Computed values

r2SCAN predicts that the O-P pair (interstitial O and P on Cu's site) in Cu (space group Fm-3m) (108-site supercell, 3.24 Å apart, sharing 3 host neighbours, O beside 6 Cu) (remark: not checked against measurements; may not be converged with the k-mesh) has a binding energy (positive for attraction) of 0.016 eV.